Computed values

a Σ5(310) grain boundary in Cu with S in hole 1, in a 2-fold cell | r2SCAN (CP2K, on a learned potential's structure) | specific GB resistivity γ: 0.4475 fΩ m²
S for Si in plane 2 (site 1, with 4 Si as neighbours) at a contact of amorphous Ti0.50Si0.50 on Si, sample 14 | r2SCAN (VASP, unrelaxed) | segregation energy relative to the bulk: -1.39 eV | ΦBn shift: -0.305 eV
Cu Σ5(310) GB + C_i (site 1) + Cu vacancy (loose site) | PET-MAD (a learned potential) | segregation energy normalized by the number of defects: -0.892 eV | boundary energy γ: 0.471 J/m2 | grain boundary excess volume: 0.427 Å
P replacing Ge at site 6 of an amorphous Ti0.50(Si,Ge)0.50 film in contact with Si0.5Ge0.5 (sample 4, coordination: 7 Ti, 1 Ge, 1 Si) | PET-MAD (a learned potential, unrelaxed) | segregation energy relative to the bulk: -0.707 eV
O/Pt/Ir/Pt(111) | r2SCAN (our DFT code) | adsorption energy of atomic oxygen at 1/4 monolayer coverage: -1.19 eV | change in work function at a coverage of 1/4 monolayer: 0.45 eV
silicon contacted by amorphous Ti0.50Si0.50 (wide sample 5) with P in place of Si at site 7 of plane 4 (4 neighboring Si atoms) | HSE06 + SOC | segregation energy relative to the bulk: -0.505 eV | ΦBn shift: -0.521 eV
O2 on O/Pt(111) (3/8 ML O*, remote from the pair) | HSE06 (VASP) | barrier to O2 dissociation: 1.2 eV | energy change on dissociative chemisorption of O2: -0.183 eV | work function before O2 adsorption: 6.25 eV
silicon diffusion via Si⁰-Si²⁺-O at the +5.6% strained SiO2/Si(001) interface (model B, entry 46, Si-Si bond length 2.34 Å, Si-O-Si bond angle 150°) | HSE06 | formation energy referenced to the atom in crystalline Si: 3.39 eV | energy difference for the hop (final minus initial): 0.157 eV